Simulation summary

Calculations on the reaction Sb(CH3)3(g) → Sb(CH3)2* + CH3* (dissociative adsorption; Sb(CH3)2 goes to the P atom and CH3 to the In atom) at two top atoms that face each other across a trough (bare In and bare P) on clean (110) surface of InP (1.47 nm² cell) with r2SCAN+rVV10 yield a length of the new Sb-P bond in the product of 2.55 Å and a length of the new C-In bond in the product of 2.18 Å.